Computed values

[r²SCAN] Al3Cu2Pt (P4/mmm): ΔEf = -0.48 eV per atom
[WC] HfTe2, sheet: E_vac − EF = 4.73 eV